Simulation summary

When Zr6C5N (space group C2/m) is calculated with r²SCAN, the energy of formation is -1.20 eV/atom.